Simulation summary

crystal, case, theory, result
2×1 reconstruction of the clean Si(001) surface, "reaction SiH4(g) → SiH3* + H* (dissociative adsorption) at neighbouring atoms of two dimers in one row (bare Si and bare Si), lateral cell area of 2.36 nm²", r²SCAN+rVV10, "ZPE contribution to the surface reaction barrier Ea, referenced to the adsorbed reactant -0.05 eV; ΔZPE of the transition state relative to the separated reactants -0.01 eV; ZPE shift of the initial-state adsorption energy (before reaction) 0.04 eV"
α-cristobalite SiO2(101) with 4.9 single silanols per nm², "etch step (*O)2SiF2 + SF4(g) → (*O)SiF3 + *OSF3 (SF4 breaking the Si-O back bond; once the site has reacted with 1 HF), 1.63 nm² cell", r²SCAN+rVV10, zero-point contribution to the activation barrier measured from the adsorbed reactant 0.01 eV; ZPE(TS) − ZPE(separated reactants) 0.02 eV; zero-point energy term in the adsorption energy of the pre-reaction complex 0.02 eV; zero-point energy correction to the reaction energy relative to the separated reactants 0.03 eV